Relaxed structures from a DFT study of an As vacancy near the interface of Al2O3 on As-terminated GaAs(001)

They can include metastable forms and reference structures, such as a clean host or a free molecule. Learned potentials proposed many of the starting structures, and made any amorphous part.

A periodic cell (Al56As55Ga48H4O78, charge -1, net moment 2 μB), relaxed in r2SCAN:
241
Lattice="11.3358 0 0 0 11.3358 0 -0.0883 -0.3394 31.3893" pbc="T T T"
As 9.627 3.486 0.079
As 3.634 3.552 0.28
As 1.137 6.562 0.28
As 7.529 7.319 0.322
As 0.871 0.415 0.385
H 0.069 5.505 0.512
As 10.318 10.039 0.563
As 4.852 10.167 0.745
As 6.562 0.606 0.924
Ga 8.576 5.304 1.43
Ga 11.165 2.544 1.66
Ga 2.71 5.299 1.713
Ga 5.379 2.699 1.769
Ga 0.041 8.091 1.831
Ga 5.896 8.199 1.899
Ga 2.753 11.039 1.903
Ga 8.575 10.965 2.095
As 7.07 3.994 3.03
As 9.843 6.708 3.144
As 4.238 6.764 3.08
As 1.323 3.881 3.182
As 4.124 1.19 3.301
As 9.937 1.181 3.322
As 1.44 9.51 3.275
As 7.146 9.564 3.471
Ga 5.653 5.355 4.536
Ga 8.413 2.599 4.613
Ga 11.275 5.328 4.593
Ga 2.719 2.571 4.715
Ga 2.869 8.102 4.654
Ga 8.554 8.075 4.748
Ga 0.006 10.997 4.673
Ga 5.608 11.067 4.692
As 4.227 3.98 6.037
As 1.394 6.716 6.038
As 1.375 1.091 6.113
As 7.05 1.149 6.063
As 9.853 3.965 6.059
As 7.035 6.715 6.076
As 4.218 9.594 6.068
As 9.943 9.573 6.097
Ga 11.269 2.527 7.485
Ga 5.625 2.558 7.484
Ga 8.457 5.343 7.525
Ga 2.81 5.354 7.505
Ga 0.02 8.152 7.502
Ga 5.653 8.191 7.484
Ga 2.808 11.009 7.519
Ga 8.482 11.023 7.472
As 4.234 1.118 8.902
As 9.87 1.119 8.905
As 1.369 3.932 8.906
As 7.036 3.942 8.932
As 4.228 6.792 8.903
As 9.901 6.761 8.913
As 1.403 9.578 8.924
As 7.076 9.599 8.897
Ga 2.799 2.526 10.332
Ga 5.643 5.396 10.346
Ga 8.491 8.175 10.35
Ga 5.676 11.046 10.321
Ga 11.288 11.005 10.303
Ga 8.457 2.531 10.354
Ga 11.29 5.336 10.368
Ga 2.828 8.186 10.365
As 1.382 1.07 11.703
As 4.213 3.984 11.733
As 4.271 9.632 11.731
As 9.864 9.634 11.739
As 7.077 1.11 11.776
As 9.814 3.972 11.806
As 1.384 6.768 11.755
As 7.075 6.771 11.796
Ga 11.23 2.44 13.087
Ga 5.666 2.593 13.133
Ga 2.87 11.063 13.144
Ga 2.798 5.368 13.21
Ga 11.272 8.206 13.151
Ga 5.732 8.286 13.193
Ga 8.422 10.966 13.252
Ga 8.376 5.339 13.392
As 1.437 9.583 14.435
As 4.246 1.229 14.513
As 1.335 3.8 14.471
As 9.915 1.044 14.605
Ga 10.043 6.734 14.617
As 4.321 6.808 14.56
As 6.958 3.875 14.763
As 7.169 9.495 14.751
Ga 2.812 8.188 15.901
Ga 5.663 11.086 15.851
Ga 2.775 2.517 16.044
Ga 11.189 4.979 16.042
Ga 0.075 10.92 15.96
Ga 8.504 2.42 16.096
Ga 5.511 5.364 16.199
As 10.005 9.21 16.929
As 1.882 6.067 17.059
As 3.696 10.191 17.148
As 1.835 0.593 17.421
As 7.046 0.946 17.531
As 3.654 4.355 17.499
As 7.103 6.773 17.468
As 10.038 3.547 17.588
H 6.033 2.058 17.803
H 1.386 6.321 18.474
Al 8.598 5.246 18.598
Al 10.078 9.777 19.278
Al 4.263 10.23 19.485
O 9.717 6.103 19.672
Al 6.403 7.321 19.677
O 10.93 8.296 19.974
O 5.078 8.708 20.02
O 8.494 10.155 19.992
O 5.321 0.268 20.069
Al 7.312 0.102 20.185
O 8.153 4.351 20.192
O 2.255 7.494 20.241
O 2.603 10.298 20.178
Al 1.484 0.558 20.337
O 2.731 1.982 20.25
O 0.077 10.63 20.331
O 5.466 3.221 20.411
Al 1.212 9.069 20.375
O 8.252 1.597 20.534
O 5.126 6.231 20.485
Al 4.443 1.761 20.556
O 0.261 1.949 20.573
O 0.346 4.622 20.603
Al 1.537 5.91 20.746
Al 3.961 7.537 20.711
Al 7.23 3.051 20.801
O 2.827 4.673 20.807
O 7.74 7.752 20.771
Al 1.529 3.258 20.908
Al 9.873 4.747 20.89
Al 9.591 7.412 20.89
Al 4.578 4.67 21.118
Al 9.983 1.649 21.242
Al 7.865 9.198 21.853
O 9.702 3.25 22.049
O 7.233 10.883 22.048
O 9.597 8.889 22.136
O 1.762 0.599 22.247
O 9.736 6.045 22.151
O 1.071 9.062 22.155
O 4.395 1.664 22.331
Al 10.927 10.108 22.338
O 3.768 7.698 22.449
O 10.149 0.39 22.459
O 1.319 6.362 22.482
O 7.003 2.881 22.581
O 4.833 4.483 22.843
O 1.474 3.425 22.864
Al 3.384 0.364 22.991
Al 2.067 7.904 22.992
O 4.135 10.221 22.988
O 6.683 8.51 23.173
Al 4.939 8.785 23.268
Al 5.436 2.59 23.423
Al 8.569 3.044 23.389
Al 1.333 1.777 23.528
Al 7.508 0.202 23.691
Al 1.31 5.043 23.66
Al 9.534 5.919 23.867
O 8.633 1.524 24.196
O 11.193 10.31 24.163
O 6.016 0.903 24.339
O 8.499 4.488 24.355
Al 10.04 0.389 24.492
O 2.725 1.111 24.474
O 8.751 7.367 24.452
O 8.645 10.397 24.532
O -0.042 1.779 24.577
Al 4.596 5.029 24.572
O 11.1 5.351 24.617
O 2.752 5.577 24.57
O 2.051 8.455 24.66
Al 6.738 7.644 24.818
O 4.964 3.295 24.943
O 4.928 8.214 24.942
O 6.287 5.909 25.01
Al 9.115 8.876 25.316
Al 0.773 9.503 25.371
Al 7.507 4.871 25.823
Al 3.48 8.984 25.791
Al 5.614 0.343 25.976
O 4.246 10.575 25.95
Al 2.851 0.527 26.162
Al -0.022 1.972 26.348
O 7.576 8.502 26.259
O 10.723 8.741 26.276
Al 10.825 5.092 26.435
Al 2.724 6.016 26.356
O 1.902 10.33 26.374
O 10.302 0.508 26.494
O 4.142 5.02 26.469
O 9.002 5.599 26.605
Al 4.734 3.37 26.717
O 4.457 1.497 26.821
O 1.695 1.846 26.814
O 6.983 0.041 26.924
O 10.627 3.449 26.937
O 1.123 5.605 26.949
O 6.561 3.822 26.956
O 3.161 7.664 26.956
Al 7.719 8.39 27.986
Al 11.119 8.683 28.092
Al 10.327 0.316 28.265
O 3.782 3.143 28.413
Al 8.842 5.636 28.384
O 7.433 6.724 28.495
Al 6.939 0.121 28.64
Al 1.694 2.336 28.561
O 9.412 8.599 28.615
Al 4.442 1.385 28.729
Al 6.815 3.557 28.729
O 10.548 5.492 28.708
O 1.036 7.611 28.668
O 0.195 10.34 28.657
O 11.189 1.77 28.752
Al 2.958 7.696 28.75
O 8.489 3.999 28.875
Al 1.043 5.728 28.886
O 5.136 -0.252 28.994
O 6.239 1.915 28.981
O 8.801 0.007 29.107
O 2.656 0.884 29.067
Al 10.541 3.536 29.106
O 1.071 3.885 29.142
O 2.908 5.885 29.06
O 7.111 9.524 29.22
O 4.841 7.781 29.29
O 5.67 4.853 29.391
O 2.937 9.418 29.373
Al 3.908 4.481 29.622
Al 1.746 10.738 29.563
Al 6.111 6.563 29.744
Al 4.75 9.538 29.743
Al 8.803 9.723 29.957
H 6.854 0.423 30.856

A periodic cell (Al56As55Ga48H4O78, charge -3), relaxed in r2SCAN:
241
Lattice="11.3358 0 0 0 11.3358 0 -0.0883 -0.3394 31.3893" pbc="T T T"
As 9.638 3.406 0.059
As 1.679 1.095 0.215
As 3.8 3.704 0.329
As 1.085 6.537 0.257
As 7.486 7.181 0.322
H 0.048 5.464 0.53
As 10.269 10.136 0.466
As 4.914 10.135 0.734
As 6.595 0.596 0.915
Ga 8.576 5.221 1.421
Ga 11.282 2.367 1.512
Ga 2.711 5.345 1.722
Ga 11.227 8.19 1.662
Ga 5.463 2.69 1.799
Ga 2.872 11.145 1.834
Ga 5.915 8.162 1.887
Ga 8.59 10.878 2.024
As 1.321 3.85 3.131
As 7.124 3.971 3.085
As 9.871 6.692 3.113
As 4.237 6.784 3.102
As 1.442 9.559 3.121
As 9.953 1.139 3.251
As 4.22 1.188 3.348
As 7.151 9.537 3.466
Ga 5.665 5.357 4.533
Ga 8.5 2.56 4.604
Ga 11.308 5.308 4.553
Ga 2.839 8.172 4.586
Ga 0.033 10.983 4.591
Ga 2.737 2.574 4.679
Ga 8.582 8.06 4.719
Ga 5.666 11.05 4.719
As 4.243 3.973 6.038
As 1.41 6.733 6.004
As 1.39 1.07 6.083
As 7.118 1.133 6.082
As 9.911 3.932 6.074
As 7.066 6.706 6.078
As 4.228 9.587 6.071
As 9.968 9.579 6.076
Ga 5.661 2.546 7.462
Ga 11.299 2.464 7.509
Ga 8.5 5.324 7.506
Ga 2.818 5.362 7.479
Ga 0.019 8.137 7.47
Ga 5.675 8.177 7.477
Ga 2.815 11.001 7.501
Ga 8.533 11.023 7.502
As 4.258 1.107 8.881
As 1.382 3.917 8.902
As 7.088 3.918 8.924
As 4.247 6.779 8.909
As 9.919 6.753 8.918
As 1.391 9.564 8.912
As 7.113 9.586 8.914
As 9.912 1.072 9.018
Ga 2.814 2.496 10.301
Ga 5.691 5.368 10.312
Ga 2.814 8.184 10.329
Ga 5.7 11.046 10.301
Ga 8.507 2.58 10.426
Ga 11.285 5.303 10.371
Ga 8.522 8.167 10.378
Ga 11.296 10.873 10.424
As 1.374 1.069 11.709
As 4.292 3.918 11.676
As 1.444 6.7 11.727
As 4.21 9.675 11.686
As 7.136 1.063 11.787
As 7.072 6.777 11.791
As 9.776 4.114 11.926
As 9.961 9.371 11.956
Ga 11.233 2.506 13.041
Ga 5.712 2.561 13.114
Ga 2.885 5.293 13.11
Ga 5.634 8.28 13.06
Ga 8.538 10.938 13.236
Ga 2.821 11.053 13.166
Ga 0.017 7.685 13.494
Ga 8.353 5.742 13.701
As 1.373 3.855 14.394
As 4.232 1.254 14.521
As 4.302 6.822 14.512
As 1.406 9.483 14.461
As 9.967 1.085 14.582
As 6.987 9.585 14.607
As 6.975 3.906 14.73
Ga 11.228 5.6 15.36
Ga 8.418 7.806 15.701
Ga 5.665 -0.135 15.926
Ga 2.867 8.227 15.941
Ga 0.073 10.886 15.924
Ga 8.597 2.545 16.047
Ga 2.711 2.562 16.019
Ga 5.406 5.279 16.08
As 1.854 6.168 16.951
As 9.619 9.661 16.974
As 10.202 4.04 17.104
As 3.715 10.252 17.176
As 1.81 0.604 17.408
As 7.151 1.029 17.548
As 3.574 4.409 17.481
As 6.957 6.669 17.512
H 6.109 2.134 17.817
H 1.215 6.362 18.317
Al 8.691 5.261 18.524
Al 10.039 9.757 19.309
Al 4.236 10.269 19.512
O 9.687 6.119 19.701
Al 6.365 7.395 19.711
O 8.235 4.254 20.05
O 10.894 8.292 19.994
O 5.05 8.736 20.035
O 5.31 0.298 20.084
O 8.447 10.123 20.066
Al 7.294 0.107 20.218
O 2.216 7.482 20.227
O 2.574 10.302 20.195
O 2.711 1.99 20.263
O 0.053 10.632 20.319
Al 1.458 0.563 20.365
O 5.463 3.248 20.408
Al 1.175 9.073 20.381
O 5.101 6.259 20.462
O 8.255 1.582 20.558
Al 4.428 1.789 20.57
O 0.231 1.959 20.571
O 0.328 4.621 20.607
Al 3.917 7.555 20.707
Al 7.241 3.051 20.772
O 2.812 4.676 20.824
Al 1.518 5.907 20.774
O 7.713 7.744 20.791
Al 1.51 3.256 20.947
Al 9.861 4.748 20.901
Al 9.567 7.412 20.931
Al 4.567 4.694 21.121
Al 9.972 1.643 21.276
Al 7.848 9.22 21.858
O 9.68 3.257 22.056
O 7.204 10.9 22.074
O 9.701 6.032 22.172
O 9.575 8.88 22.159
O 1.043 9.06 22.161
O 1.74 0.632 22.273
O 4.369 1.702 22.341
O 3.731 7.722 22.442
Al 10.899 10.098 22.386
O 10.133 0.377 22.468
O 1.294 6.359 22.502
O 6.997 2.912 22.558
O 4.833 4.535 22.835
O 1.444 3.432 22.898
O 4.132 10.256 22.933
Al 3.368 0.393 23.025
Al 2.036 7.905 23.017
O 6.647 8.524 23.164
Al 4.905 8.814 23.269
Al 5.438 2.605 23.423
Al 8.553 3.051 23.403
Al 1.315 1.783 23.6
Al 7.493 0.201 23.715
Al 1.285 5.054 23.712
Al 9.516 5.927 23.903
O 8.613 1.525 24.197
O 11.167 10.305 24.187
O 5.996 0.923 24.327
O 8.468 4.499 24.353
O 8.726 7.387 24.445
O 2.709 1.095 24.517
O 8.622 10.393 24.546
Al 10.018 0.386 24.558
O 11.252 1.777 24.613
Al 4.579 5.054 24.575
O 11.077 5.374 24.649
O 2.743 5.6 24.585
O 2.021 8.467 24.669
Al 6.701 7.667 24.819
O 4.94 3.32 24.92
O 4.891 8.25 24.937
O 6.262 5.932 25.005
Al 9.086 8.872 25.351
Al 0.738 9.498 25.407
Al 7.487 4.895 25.825
Al 3.437 9.016 25.823
Al 5.59 0.36 25.968
O 4.221 10.599 25.975
Al 2.813 0.556 26.265
O 7.533 8.502 26.258
O 10.694 8.731 26.299
Al -0.075 1.977 26.418
Al 2.72 6.015 26.399
O 1.884 10.327 26.377
O 10.271 0.472 26.496
O 4.144 5.025 26.471
Al 10.799 5.121 26.509
O 8.961 5.638 26.595
O 1.669 1.958 26.743
Al 4.735 3.379 26.705
O 4.48 1.541 26.792
O 6.967 0.036 26.894
O 10.537 3.464 26.924
O 6.564 3.802 26.913
O 1.123 5.59 26.951
O 3.15 7.673 26.961
Al 7.671 8.364 27.989
Al 11.083 8.666 28.147
Al 10.302 0.26 28.288
O 3.72 3.121 28.434
Al 8.814 5.653 28.385
Al 1.735 2.344 28.525
O 7.386 6.703 28.487
Al 6.932 0.107 28.617
O 11.177 1.747 28.643
O 10.536 5.512 28.623
O 9.359 8.57 28.605
O 2.675 0.77 28.709
Al 4.445 1.367 28.687
Al 6.822 3.543 28.695
O 1.028 7.603 28.676
O 0.19 10.318 28.68
Al 2.956 7.695 28.765
O 6.235 1.911 28.936
O 8.483 4.006 28.852
Al 1.031 5.72 28.927
O 5.141 -0.25 28.987
O 2.898 5.87 29.02
O 8.753 -0.049 29.081
Al 10.512 3.502 29.086
O 1.032 3.864 29.117
O 7.029 9.486 29.202
O 5.659 4.82 29.283
O 4.829 7.745 29.285
O 2.963 9.405 29.37
Al 3.917 4.491 29.619
Al 1.775 10.743 29.573
Al 4.797 9.514 29.73
Al 6.073 6.508 29.758
Al 8.713 9.658 30.013
H 6.881 0.438 30.847

A periodic cell (Al56As55Ga48H4O78, charge -3), relaxed in r2SCAN:
241
Lattice="11.3358 0 0 0 11.3358 0 -0.0883 -0.3394 31.3893" pbc="T T T"
As 1.776 1.192 0.048
As 9.668 3.435 0.058
As 1.123 6.569 0.256
As 7.526 7.217 0.278
As 3.865 3.804 0.402
As 10.312 10.176 0.418
H 0.102 5.499 0.587
As 4.971 10.17 0.724
As 6.65 0.638 0.881
Ga 8.65 5.283 1.404
Ga 0.042 2.439 1.456
Ga 11.285 8.26 1.63
Ga 2.778 5.45 1.748
Ga 2.942 11.248 1.743
Ga 5.544 2.747 1.786
Ga 5.992 8.22 1.88
Ga 8.662 10.945 1.993
As 1.514 9.651 3.045
As 1.387 3.921 3.11
As 7.202 4.037 3.054
As 9.944 6.767 3.084
As 4.315 6.867 3.104
As 10.042 1.207 3.201
As 4.278 1.252 3.304
As 7.234 9.604 3.441
Ga 0.047 5.39 4.524
Ga 5.749 5.418 4.507
Ga 2.906 8.276 4.541
Ga 0.11 11.049 4.543
Ga 2.811 2.643 4.645
Ga 8.586 2.629 4.558
Ga 8.66 8.124 4.696
Ga 5.731 11.118 4.674
As 1.464 1.132 6.035
As 7.19 1.205 6.029
As 4.339 4.025 5.995
As 9.973 4.028 6.022
As 1.51 6.806 5.968
As 7.141 6.773 6.046
As 10.059 9.641 6.037
As 4.293 9.666 6.029
Ga 0.044 2.57 7.416
Ga 5.745 2.607 7.442
Ga 2.955 5.438 7.436
Ga 0.106 8.195 7.435
Ga 5.735 8.245 7.424
Ga 8.605 11.087 7.437
Ga 8.565 5.393 7.485
Ga 2.891 11.075 7.464
As 1.52 3.965 8.803
As 7.157 9.662 8.837
As 4.335 1.164 8.859
As 9.972 1.205 8.895
As 7.143 3.999 8.917
As 4.389 6.826 8.903
As 9.992 6.82 8.877
As 1.495 9.617 8.866
Ga 0.102 5.343 10.232
Ga 0.042 11.041 10.235
Ga 2.916 2.575 10.282
Ga 2.939 8.228 10.288
Ga 8.509 8.216 10.297
Ga 5.769 11.099 10.28
Ga 8.557 2.629 10.373
Ga 5.835 5.458 10.409
As 1.489 1.072 11.634
As 1.493 6.785 11.633
As 4.328 4.008 11.716
As 4.369 9.649 11.694
As 9.921 9.676 11.65
As 7.137 1.175 11.776
As 10.012 4.073 11.773
As 7.373 6.746 11.912
Ga 0.005 2.442 12.991
Ga 11.091 7.954 12.961
Ga 2.821 5.35 13.116
Ga 5.768 8.16 13.065
Ga 2.86 10.986 13.1
Ga 5.76 2.666 13.202
Ga 8.554 11.046 13.168
Ga 9.604 5.932 13.532
As 1.293 9.468 14.292
As 1.362 3.8 14.428
As 4.228 1.243 14.475
As 4.277 6.843 14.491
As 9.918 1.15 14.578
As 7.019 9.639 14.608
As 7.109 4.057 14.702
Ga 10.842 4.98 15.636
Ga 2.682 8.162 15.816
Ga 0.085 10.977 15.794
Ga 5.549 -0.173 15.921
Ga 2.741 2.519 16.009
Ga 5.355 5.223 15.987
Ga 8.413 2.496 16.096
Ga 8.194 8.546 16.437
As 1.623 6.116 16.848
As 10.379 9.177 17.072
As 3.613 10.147 17.138
As 1.792 0.578 17.374
As 3.484 4.467 17.44
As 10.066 3.585 17.514
As 6.934 6.681 17.53
As 7.023 0.936 17.566
H 6.008 2.039 17.86
H 1.208 6.477 18.263
Al 8.643 5.203 18.588
Al 10.055 9.757 19.358
Al 4.181 10.222 19.489
O 9.651 6.094 19.726
Al 6.326 7.367 19.753
O 4.996 8.691 20.035
O 8.451 10.135 19.959
O 5.25 0.239 20.098
O 10.862 8.265 20.078
Al 7.267 0.059 20.209
O 8.101 4.312 20.16
O 2.535 10.267 20.215
O 2.663 1.938 20.302
O 2.173 7.434 20.253
O 5.401 3.19 20.433
Al 1.151 9.029 20.428
O 0.035 10.602 20.387
Al 1.428 0.524 20.461
O 5.066 6.218 20.482
O 8.196 1.561 20.562
Al 4.377 1.724 20.609
O 0.202 1.913 20.634
O 0.281 4.586 20.655
Al 3.876 7.51 20.728
Al 7.178 3.02 20.809
O 2.767 4.633 20.847
Al 1.474 5.864 20.814
O 7.668 7.745 20.832
Al 9.808 4.722 20.937
Al 1.464 3.217 20.991
Al 9.528 7.391 20.964
Al 4.522 4.649 21.14
Al 9.921 1.612 21.293
Al 7.784 9.141 21.98
O 9.624 3.224 22.071
O 7.187 10.836 22.069
O 9.662 6.012 22.201
O 9.522 8.863 22.192
O 1.011 9.025 22.205
O 1.705 0.588 22.345
O 4.319 1.646 22.38
Al 10.86 10.073 22.412
O 10.073 0.346 22.491
O 1.258 6.316 22.54
O 3.689 7.677 22.465
O 6.95 2.849 22.59
O 1.417 3.39 22.945
O 4.793 4.502 22.85
O 4.083 10.209 22.988
Al 3.328 0.348 23.105
Al 1.995 7.859 23.053
O 6.584 8.473 23.221
Al 4.84 8.762 23.318
Al 5.402 2.539 23.447
Al 8.509 3.011 23.427
Al 7.46 0.163 23.719
Al 1.289 1.749 23.674
Al 1.252 5.013 23.753
Al 9.477 5.892 23.932
O 8.564 1.488 24.227
O 11.123 10.276 24.213
O 5.952 0.856 24.338
O 8.424 4.465 24.365
O 8.677 7.351 24.462
Al 9.976 0.356 24.59
O 2.672 1.043 24.597
Al 4.541 5.007 24.587
O 2.719 5.559 24.615
O 8.574 10.347 24.553
O 11.201 1.752 24.652
O 11.036 5.333 24.677
O 1.972 8.41 24.704
O 4.925 3.28 24.929
Al 6.634 7.626 24.875
O 6.213 5.891 25.036
O 4.834 8.21 24.984
Al 9.037 8.832 25.37
Al 0.687 9.448 25.424
Al 7.453 4.858 25.84
Al 3.375 8.986 25.872
Al 5.553 0.305 25.989
O 4.179 10.557 26.054
O 7.486 8.466 26.282
O 10.64 8.68 26.312
Al 2.755 0.511 26.392
Al 2.697 5.961 26.434
O 1.838 10.256 26.401
O 10.225 0.429 26.516
Al 11.214 1.945 26.468
O 4.109 4.954 26.503
Al 10.76 5.089 26.539
O 8.921 5.607 26.603
Al 4.734 3.328 26.704
O 4.486 1.522 26.811
O 1.621 1.972 26.763
O 6.939 -0.013 26.904
O 6.546 3.755 26.924
O 10.475 3.433 26.968
O 1.093 5.543 26.961
O 3.128 7.618 26.989
Al 7.629 8.315 28.009
Al 11.04 8.602 28.158
Al 10.265 0.2 28.306
Al 8.779 5.625 28.395
O 2.661 0.638 28.52
O 3.65 3.029 28.518
O 7.334 6.65 28.478
Al 6.912 0.066 28.628
O 11.137 1.693 28.643
Al 1.725 2.294 28.568
O 10.505 5.501 28.61
O 9.316 8.504 28.626
Al 4.43 1.312 28.685
Al 6.8 3.502 28.706
O 1.003 7.558 28.684
O 0.157 10.256 28.668
Al 2.936 7.638 28.789
O 6.216 1.871 28.945
O 8.453 3.98 28.87
Al 1.001 5.675 28.929
O 5.125 -0.289 29.006
O 2.87 5.811 29.015
O 8.718 -0.118 29.092
Al 10.482 3.461 29.066
O 0.988 3.826 29.121
O 6.981 9.43 29.221
O 5.625 4.767 29.284
O 4.802 7.683 29.319
O 2.96 9.347 29.382
Al 1.763 10.677 29.508
Al 3.885 4.442 29.636
Al 4.806 9.462 29.734
Al 6.048 6.45 29.773
Al 8.672 9.583 30.046
H 6.933 0.471 30.813

A periodic cell (Al56As55Ga48H4O78, charge -3), relaxed in r2SCAN:
241
Lattice="11.3358 0 0 0 11.3358 0 -0.0883 -0.3394 31.3893" pbc="T T T"
As 9.626 3.385 0.026
As 1.662 1.077 0.2
As 1.068 6.507 0.249
As 3.796 3.67 0.303
As 7.488 7.165 0.308
H 0.028 5.432 0.501
As 10.267 10.113 0.463
As 4.907 10.115 0.721
As 6.588 0.572 0.912
Ga 8.562 5.189 1.393
Ga 11.26 2.344 1.488
Ga 11.207 8.155 1.649
Ga 2.692 5.3 1.705
Ga 5.45 2.66 1.789
Ga 2.857 11.114 1.806
Ga 5.902 8.131 1.865
Ga 8.578 10.842 2.017
As 1.3 3.809 3.109
As 7.114 3.943 3.057
As 9.845 6.649 3.086
As 4.223 6.745 3.07
As 1.428 9.522 3.087
As 9.941 1.109 3.228
As 4.2 1.151 3.322
As 7.133 9.497 3.449
Ga 5.65 5.318 4.503
Ga 11.284 5.27 4.525
Ga 8.482 2.525 4.574
Ga 2.818 8.13 4.551
Ga 0.018 10.939 4.557
Ga 2.715 2.527 4.654
Ga 8.552 8.004 4.697
Ga 5.639 11.007 4.693
As 7.099 1.091 6.037
As 4.231 3.925 5.994
As 9.89 3.895 6.044
As 1.39 6.689 5.965
As 4.196 9.543 6.04
As 9.958 9.515 6.026
As 1.375 1.012 6.053
As 7.026 6.664 6.065
Ga 5.638 2.492 7.421
Ga 2.805 5.31 7.424
Ga 0.006 8.089 7.442
Ga 8.507 10.95 7.422
Ga 11.28 2.412 7.46
Ga 8.475 5.283 7.478
Ga 5.614 8.128 7.465
Ga 2.788 10.941 7.489
As 1.405 3.841 8.831
As 4.243 1.048 8.852
As 9.899 0.973 8.918
As 7.051 3.867 8.877
As 4.162 6.733 8.899
As 9.899 6.715 8.878
As 1.368 9.504 8.911
As 7.071 9.554 8.851
Ga 2.815 2.433 10.284
Ga 8.469 2.429 10.281
Ga -0.012 5.241 10.252
Ga 5.634 5.321 10.253
Ga 8.494 8.174 10.309
Ga 5.663 10.981 10.282
Ga 2.725 8.105 10.393
Ga 11.251 10.82 10.398
As 1.392 0.977 11.684
As 7.1 1.025 11.745
As 4.266 3.884 11.662
As 9.849 3.892 11.662
As 7.059 6.72 11.664
As 4.214 9.579 11.7
As 1.29 6.619 11.804
As 9.934 9.326 11.917
Ga 11.289 2.455 12.992
Ga 5.657 8.15 13.047
Ga 5.762 2.589 13.098
Ga 2.823 5.231 13.096
Ga 8.722 5.601 13.14
Ga 2.767 10.909 13.19
Ga 8.566 10.935 13.151
Ga 10.847 7.161 13.581
As 4.252 1.202 14.436
As 1.37 3.795 14.446
As 1.258 9.255 14.382
As 9.973 1.088 14.521
As 4.263 6.774 14.482
As 7.193 4.013 14.56
As 6.986 9.594 14.563
Ga -0.001 5.507 15.632
Ga 0.213 10.949 15.755
Ga 5.65 -0.121 15.907
Ga 5.523 5.251 15.91
Ga 2.813 8.172 15.926
Ga 2.82 2.501 15.971
Ga 8.607 2.552 16.012
Ga 8.172 8.589 16.424
As 2.069 6.008 17.059
As 10.201 3.922 17.24
As 3.716 10.222 17.157
As 9.723 10.167 17.169
As 1.856 0.602 17.369
As 3.85 4.264 17.434
As 7.099 1.105 17.521
As 6.975 6.728 17.529
H 6.006 2.179 17.712
Al 8.734 5.291 18.548
H 1.507 6.119 18.484
Al 10.035 9.87 19.45
Al 4.227 10.302 19.502
O 9.724 6.162 19.717
Al 6.371 7.432 19.747
O 10.893 8.36 19.994
O 5.303 0.33 20.095
O 8.214 4.337 20.093
O 5.056 8.777 20.052
O 8.391 10.156 20.115
O 2.564 10.347 20.206
Al 7.26 0.162 20.268
O 2.705 2.012 20.287
O 2.222 7.536 20.252
Al 1.467 0.599 20.448
O 5.47 3.278 20.432
Al 1.184 9.105 20.419
O 0.053 10.683 20.448
O 5.102 6.296 20.466
O 8.252 1.628 20.573
Al 4.426 1.826 20.583
O 0.237 1.988 20.618
O 0.331 4.648 20.641
Al 3.923 7.597 20.726
Al 7.246 3.102 20.798
O 2.82 4.701 20.806
Al 1.527 5.936 20.756
O 7.725 7.774 20.816
Al 9.869 4.791 20.928
Al 9.579 7.456 20.948
Al 1.512 3.29 20.973
Al 4.571 4.728 21.128
Al 9.97 1.689 21.309
Al 7.847 9.27 21.875
O 9.673 3.302 22.077
O 7.191 10.954 22.112
O 9.714 6.082 22.189
O 9.584 8.94 22.159
O 1.047 9.078 22.194
O 1.75 0.664 22.324
O 4.372 1.738 22.356
Al 10.918 10.154 22.411
O 10.116 0.427 22.51
O 1.312 6.381 22.497
O 3.743 7.753 22.461
O 6.999 2.95 22.583
O 4.831 4.585 22.841
O 1.463 3.464 22.92
O 4.135 10.292 22.946
Al 2.046 7.921 23.038
Al 3.385 0.432 23.066
O 6.65 8.563 23.173
Al 4.908 8.852 23.285
Al 5.441 2.635 23.44
Al 8.551 3.092 23.431
Al 1.333 1.826 23.647
Al 1.29 5.09 23.72
Al 7.495 0.247 23.75
Al 9.522 5.969 23.919
O 8.607 1.574 24.238
O 11.177 10.352 24.206
O 5.989 0.962 24.35
O 8.47 4.547 24.365
O 8.731 7.432 24.449
Al 10.021 0.432 24.573
O 2.729 1.134 24.554
O 11.255 1.824 24.638
Al 4.58 5.096 24.581
O 2.745 5.646 24.593
O 8.628 10.432 24.561
O 11.083 5.411 24.66
O 2.027 8.501 24.685
Al 6.705 7.706 24.827
O 4.933 3.361 24.925
O 6.263 5.973 25.014
O 4.897 8.291 24.953
Al 9.09 8.912 25.363
Al 0.744 9.532 25.42
Al 7.488 4.938 25.838
Al 3.441 9.051 25.841
Al 5.59 0.393 25.991
O 4.225 10.632 26.008
Al 2.815 0.591 26.31
O 7.533 8.542 26.26
O 10.697 8.759 26.305
Al 11.259 2.01 26.45
Al 2.72 6.047 26.408
O 1.885 10.361 26.394
O 10.268 0.502 26.503
O 4.146 5.061 26.48
Al 10.8 5.158 26.524
O 8.964 5.682 26.6
O 1.673 2.01 26.745
Al 4.737 3.416 26.709
O 4.492 1.582 26.809
O 6.973 0.069 26.907
O 10.527 3.501 26.945
O 6.566 3.835 26.916
O 1.126 5.619 26.961
O 3.15 7.702 26.968
Al 7.663 8.394 27.988
Al 11.08 8.685 28.153
Al 10.302 0.281 28.292
O 3.704 3.15 28.441
Al 8.815 5.696 28.393
Al 1.754 2.384 28.526
O 7.374 6.731 28.473
Al 6.936 0.143 28.631
O 11.184 1.769 28.625
O 10.537 5.551 28.623
O 9.352 8.589 28.602
O 2.68 0.789 28.674
Al 4.451 1.403 28.702
Al 6.824 3.577 28.698
O 1.03 7.63 28.688
O 0.187 10.338 28.676
Al 2.958 7.72 28.769
O 6.24 1.945 28.947
O 8.481 4.05 28.854
Al 1.03 5.747 28.944
O 5.145 -0.214 29
O 2.898 5.897 29.033
O 8.756 -0.03 29.088
Al 10.51 3.525 29.069
O 1.027 3.891 29.12
O 7.022 9.509 29.206
O 5.65 4.844 29.277
O 4.831 7.768 29.275
O 2.973 9.433 29.356
Al 1.78 10.764 29.549
Al 3.914 4.516 29.628
Al 6.069 6.53 29.746
Al 4.808 9.537 29.719
Al 8.71 9.677 30.013
H 6.882 0.419 30.846
